{"formula": "ordered Na₀.₅Li₀.₅NbSe₃", "sg": "R3", "xc": "MACE-MPA-0+D3(BJ) (machine-learned potential)", "remark": "doubtful: the cell is unstable against strain in DFT", "compression modulus [GPa]": 43}
{"formula": "PbGe₂WO₈", "sg": "Cmm2", "xc": "TPSS", "remark": "doubtful: it includes the strain energy of another functional's geometry", "ΔEf [eV per atom]": -1.50}
{"formula": "VWN₂", "sg": "P6₃/mmc", "xc": "PBE", "calculated band gap [eV]": 0.00}
{"formula": "ordered In₀.₅Al₀.₅As₀.₅P₀.₅", "sg": "Pmn2₁", "case": "using the InGaAsP cell parameters", "xc": "PBE+D3(BJ)", "calculated band gap [eV]": 1.28}
{"formula": "Sb₂Se₂Te", "case": "2D sheet, +0.75% in-plane biaxial strain", "xc": "PBEsol", "orientationally averaged effective hole mass (harmonic average) [mₑ]": 0.469, "total energy per atom referenced to zero strain [meV/atom]": 0.796, "avg. in-plane σ2D (tension > 0) [N/m]": 0.632}
{"formula": "Mg₂TiGeO₆", "sg": "R3", "xc": "PBE", "orientationally averaged effective hole mass (harmonic average) [mₑ]": 1.639}
{"formula": "Sn3SiO8", "sg": "C2/m", "case": "-1% biaxial strain in the (001) plane", "xc": "rigid-ion Morse (force field)", "total energy per atom referenced to zero strain [meV/atom]": 2.543, "mean in-plane stress σ∥ (positive = tensile) [GPa]": -3.746}
{"formula": "Mg₃S₂Te", "sg": "P3m1", "xc": "r2SCAN", "ΔEf [eV per atom]": -1.40}
{"formula": "Co5Pt3Pd2", "sg": "P2/m", "case": "spins ferromagnetic", "xc": "LDA (VWN)", "DOS within ~0.4 eV of EF [states/eV per atom]": 1.257, "spin polarization near the Fermi level [%]": -57.54, "maximum local spin moment [μ_B]": 1.821}
{"formula": "ordered Sn₀.₅Ge₀.₅O₂", "sg": "Cmmm", "xc": "PET-OMat-S (machine-learned potential)", "remark": "without LO-TO splitting", "ω_max(Γ) [1/cm]": 738}
{"formula": "ZnGeN₂", "sg": "R3m", "case": "(0001)-plane biaxial strain: +1.6%", "xc": "LDA", "total energy per atom referenced to zero strain [meV/atom]": 6.515, "mean in-plane stress σ∥ (positive = tensile) [GPa]": 5.867}
{"formula": "ordered Sn₀.₅Ge₀.₅S₂", "sg": "P3̄m1", "case": "+3.38% shear, axes [112̄0] and [0001]", "xc": "rev-vdW-DF2", "remark": "doubtful", "electron band mass [mₑ]": 0.38}